Computed values

Formula & Symmetry & Theory & Result & measured \\
\hline
rhombohedral NaGe$_2$H$_2$(OH) & #166 & hybrid DFT (HSE06) & calculated least direct gap 1.94 eV & - \\
orthorhombic RbGeF$_3$ & #38 & DFT (r2SCAN) & calculated least direct gap 4.58 eV & - \\
triclinic KC$_2$O$_3$F$_3$ & #1 & hybrid DFT (HSE06) & calculated least direct gap 7.81 eV & - \\
GaTeCl & Pnnm & hybrid DFT (HSE06) & calculated least direct gap 2.99 eV & - \\
trigonal SrMgSn$_2$O$_6$ & #162 & hybrid DFT (HSE06) & calculated least direct gap 5.11 eV; density 5.03 g/cm³ & - \\
rhombohedral Rb$_3$TlCl$_4$ & #166 & r²SCAN+rVV10 & calculated least direct gap 5.09 eV & - \\
rocksalt tin telluride & - & hybrid DFT (HSE06) & calculated least direct gap 0.17 eV & band gap = 0.3 eV (rock-salt, 0 K, direct) \\
AcCuOS & Cmme & hybrid DFT (HSE06) & calculated least direct gap 2.53 eV & - \\
tetragonal CuZn$_2$GaTe$_4$ & #111 & hybrid DFT (HSE06) & calculated least direct gap 1.17 eV; density 5.68 g/cm³ & - \\
tetragonal Ra$_2$PbO$_4$ & #139 & hybrid DFT (HSE06) & calculated least direct gap 3.00 eV; density 9.27 g/cm³; energy above competing phases -36 meV/atom & - \\
rhombohedral Sr$_2$YSbO$_6$ & #148 & hybrid DFT (HSE06) & calculated least direct gap 5.90 eV & - \\
trigonal Li$_2$CdSe$_2$ & #156 & hybrid DFT (HSE06) & calculated least direct gap 2.08 eV & - \\
Ca2PbMoO6 & Pc & hybrid DFT (HSE06) & calculated least direct gap 3.27 eV; calculated band gap with spin-orbit coupling 3.12 eV & - \\
rhombohedral TiGeO$_3$ & #148 & hybrid DFT (HSE06) & calculated least direct gap 2.54 eV & - \\
orthorhombic GeSeS & #59 & hybrid DFT (HSE06) & calculated least direct gap 1.34 eV & - \\
orthorhombic ordered In$_{1.5}$Al$_{0.5}$F$_3$ & #58 & hybrid DFT (HSE06) & calculated least direct gap 1.89 eV & - \\